Computed values

## Nb$_2$TiSe$_6$ [C2/m], nanosheet, 1 layer
MS-PBEl results
density of states within about 0.2 eV of the Fermi level: 0.579 states/eV per atom

## Y$_6$NiPt$_3$Ag$_6$ [P-6]
PBEsol results
density of states within about 0.4 eV of the Fermi level: 0.591 states/eV per atom
energy of mixing from Y3Pt2Ag3 and Y3Ni2Ag3 in the P-62m structure: 3.012 meV/atom

## HfTiTe$_4$ [Imma], substitutional Sc impurity at the Hf site, 1 in 4
HISS results
density of states within about 0.4 eV of the Fermi level: 0.162 states/eV per atom

## Na$_2$PdO$_3$ [C2/m]
MN12-SX results
calculated widest gap near the Fermi level: 3.337 eV
calculated gap between filled and empty levels: 3.337 eV

## LaAuSTe [R-3m], nanosheet, 2 layers
HSE12s results
remark: doubtful
calculated smallest direct gap: 0.385 eV

## Pb$_4$Cd$_3$SnSe$_8$ [Pm], neutral native Sn interstitial, 32-atom cell
PBEsol results
remark: doubtful: a label or description may not fit the structure that was computed
calculated gap between filled and empty levels: 0.000 eV

## RuIr$_4$(1 1 0) surface [I4/m], 17.1 Å film
PBEsol results
work function: 5.06 eV

## Np$_2$SO [P4/mmm]
SevenNet-l3i5 (machine-learned potential) results
shear modulus (Hill average): 38.37 GPa
Young's modulus (Hill average): 103.7 GPa
energy of mixing from NpS and NpO in the Fm-3m structure: 363.6 meV/atom
Poisson's ratio (Hill average): 0.351
longitudinal speed of sound in a polycrystal: 3.859 km/s
transverse speed of sound in a polycrystal: 1.848 km/s